First-principles data

[optB86b-vdW on r2SCAN geometries] NbSi2 (P6222), Cr on Nb's site, rich limits set by the pure elements or spontaneous vacancies, ignoring other compounds (remark: not checked against measurements): solution energy (Nb-rich, Cr from bulk Cr) = 1.31 eV, solution energy (Si-rich, Cr from bulk Cr) = -0.28 eV